When CoCuNi [I4mm, no. 107] is calculated with r2SCAN meta-GGA, the calculated density is 9.181 g/cc, the ⟨dNN⟩ is 2.450 Å, the unit-cell parameter a is 2.471 Å, the cell length c is 10.73 Å and the closest interatomic contact involving nickel is 2.439 Å.